DFT results

Compound & System & Functional & Remark & Overall reaction energy per removed atom [eV] \\
\hline
fluorinated monoclinic HfO2(-111), with 18.3 F per nm² & reaction Hf* + 4 F* + 3 Si(CH3)3(OCH3)(g) → Hf vacancy + HfF(OCH3)3(g) + 3 SiF(CH3)3(g) at a top Hf atom (originally bonded to 6 F; already out on the surface, 6.3 Å from its lattice site), in a rebuilt form of the surface, 1.31 nm² cell & rev-vdW-DF2//r2SCAN+rVV10 & r2SCAN+rVV10 missed its lab check on which materials etch; the surface has many rebuilt forms, and lower ones may exist; the surface is metastable, as it has a lower form & 1.74 \\
HfF4(-111) & reaction Hf* + 4 F* + 2 HCl(g) → Hf vacancy + HfF2Cl2(g) + 2 HF(g) at a top Hf atom (originally bonded to 6 F), 1.78 nm² cell & HSE06-D3(BJ)//r2SCAN+rVV10 & r2SCAN+rVV10 missed its lab check on which materials etch & 3.04 \\